First-principles data

| compound | symmetry | method | energy above the hull (EAH) [meV atom⁻¹] | cohesive energy per atom [eV atom⁻¹] | mass per unit volume [g/cm³] | ΔHf (incl. SOC) [eV atom⁻¹] |
|---|---|---|---|---|---|---|
| orthorhombic MoTlRbS4 | Cmcm | r2SCAN+rVV10 | 84 | 3.87 | 3.97 | -0.775 |